transition-state theory on ωB97M-V//r²SCAN+rVV10 predicts that the reaction WF5* + H2 → WHF4* + HF on amorphous HfO2 surface of 6.7 OH/nm² carrying the O-WF5* product of the WF6 step O-H* + WF6 → O-WF5* + HF (cell footprint 1.19 nm², gas pressure set to 10 Pa) (remark: not checked against measurements; one patch of a glass that a learned potential made; the precursor's own reaction is doubtful) has a log10 of the net rate per site in s⁻¹, ignoring competing reactions (150 °C) of -17.7, a log10 of the net rate per site in s⁻¹, ignoring competing reactions (250 °C) of -13.9, a log10 of the net rate per site in s⁻¹, ignoring competing reactions (350 °C) of -11.3 and a log10 of the net rate per site in s⁻¹, ignoring competing reactions (450 °C) of -9.5.
transition-state theory on optB88-vdW//r²SCAN+rVV10 gives the reaction [C4H9S]* + Ru(dmpd)2 → dmpd* + [C4H9S]Ru(dmpd) (Ru(dmpd)2 = bis(2,4-dimethylpentadienyl)ruthenium) at a full inhibitor layer of butanethiol (bound by BuSH → C4H9S* + ½ H2; 6.1 per nm²), less one molecule per cell, on clean copper (111) surface (cell footprint 1.48 nm², gas pressure set to 10 Pa) (remark: not checked against measurements; an inhibitor lifts off the surface, over an unknown barrier; from a constrained structure, not a true saddle; the final products' energy is unknown; with estimated vibrations) a log10 of the net rate per site in s⁻¹, ignoring competing reactions (150 °C) of -45.8, a log10 of the net rate per site in s⁻¹, ignoring competing reactions (250 °C) of -37.2 and a log10 of the net rate per site in s⁻¹, ignoring competing reactions (350 °C) of -31.3.
transition-state theory on optB88-vdW//r²SCAN+rVV10 predicts that the reaction Hf(MeCp)2Me2 → C14H19Hf* + H* (by C-H scission; Hf(MeCp)2Me2 = dimethylbis(methylcyclopentadienyl)hafnium) at a full inhibitor layer of butanethiol (bound by BuSH → C4H9S* + ½ H2; 6.1 per nm²) on clean tungsten (110) surface (cell footprint 1.48 nm², gas pressure set to 10 Pa) (remark: not checked against measurements; from a constrained structure, not a true saddle; the final products' energy is unknown; the inhibitors move aside, over an unknown barrier; with estimated vibrations) has a log10 of the net rate per site in s⁻¹, ignoring competing reactions (150 °C) of -78.5, a log10 of the net rate per site in s⁻¹, ignoring competing reactions (250 °C) of -64.1 and a log10 of the net rate per site in s⁻¹, ignoring competing reactions (350 °C) of -54.3.
transition-state theory on optB88-vdW//r²SCAN+rVV10 gives the reaction O-H* + Ru(acac)2(CO)2 → O-Ru(acac)(CO)2* + Hacac (Ru(acac)2(CO)2 = bis(acetylacetonato)dicarbonylruthenium) at a full inhibitor layer of (dimethylamino)trimethylsilane (bound by SiMe3(NMe2) + H* → SiC3H9* + C2H7N; 2.8 per nm²), less one molecule per cell, on a-SiO2 with a surface OH coverage of 4.1 per nm² (cell footprint 1.45 nm², gas pressure set to 10 Pa) (remark: not checked against measurements; crowded by its periodic images; from a constrained structure, not a true saddle; one patch of a glass that a learned potential made; the slab has a lower form; the top may be a constrained point on the way into the layer; with estimated vibrations) a log10 of the net rate per site in s⁻¹, ignoring competing reactions (150 °C) of -6.0, a log10 of the net rate per site in s⁻¹, ignoring competing reactions (250 °C) of -4.6 and a log10 of the net rate per site in s⁻¹, ignoring competing reactions (350 °C) of -3.9.
transition-state theory on optB88-vdW//r²SCAN+rVV10 predicts that the reaction Ru(tmm)(CO)3 → Ru(tmm)(CO)2* + CO* (Ru(tmm)(CO)3 = tricarbonyl(trimethylenemethane)ruthenium) at a full inhibitor layer of 1,3-dimethylimidazol-2-ylidene (bound by IMe → C5H7N2* + ½ H2; 3.4 per nm²) on clean (100) surface of TiN (cell footprint 1.78 nm², gas pressure set to 10 Pa) (remark: not checked against measurements; a product has no bond to the surface, and might desorb; an unconfirmed saddle; its electronic state is in doubt; the product can fall back, so it assumes a further step that takes 1 s; with estimated vibrations) has a log10 of the net rate per site in s⁻¹, ignoring competing reactions (150 °C) of -9.4, a log10 of the net rate per site in s⁻¹, ignoring competing reactions (250 °C) of -10.2 and a log10 of the net rate per site in s⁻¹, ignoring competing reactions (350 °C) of -10.7.
transition-state theory on optB88-vdW//r²SCAN+rVV10 gives the reaction Ru(tmm)(CO)3 → Ru(tmm)(CO)2* + CO* (Ru(tmm)(CO)3 = tricarbonyl(trimethylenemethane)ruthenium) at a full inhibitor layer of benzoic acid (bound by PhCOOH → C7H5O2* + ½ H2; 1.9 per nm²) on clean ruthenium (0001) surface (cell footprint 1.57 nm², gas pressure set to 10 Pa) (remark: not checked against measurements; from a constrained structure, not a true saddle; the inhibitors move aside, over an unknown barrier; the top is only an upper limit; the top may be a constrained point on the way into the layer; with estimated vibrations) a log10 of the net rate per site in s⁻¹, ignoring competing reactions (150 °C) of -15.9, a log10 of the net rate per site in s⁻¹, ignoring competing reactions (250 °C) of -13.0 and a log10 of the net rate per site in s⁻¹, ignoring competing reactions (350 °C) of -11.1.
transition-state theory on r²SCAN+rVV10 gives the reaction N-H* + Ru(EtCp)2 → N-Ru(EtCp)* + EtCpH (Ru(EtCp)2 = bis(ethylcyclopentadienyl)ruthenium) on amorphous Si3N4 with 4.3 F and 4.3 NH per nm² (1.16 nm² cell, gas at 10 Pa) (remark: this method missed its lab check on sticking probabilities; crowded by its periodic images; its edge-sharing tetrahedra may be unusually reactive; one patch of a glass that a learned potential made; the product can fall back, so it assumes a further step that takes 1 s; the slab has a lower form) a log10 of the net rate per site in s⁻¹, ignoring competing reactions (150 °C) of -22.8, a log10 of the net rate per site in s⁻¹, ignoring competing reactions (250 °C) of -17.8, a log10 of the net rate per site in s⁻¹, ignoring competing reactions (350 °C) of -14.3 and a log10 of the net rate per site in s⁻¹, ignoring competing reactions (450 °C) of -12.0.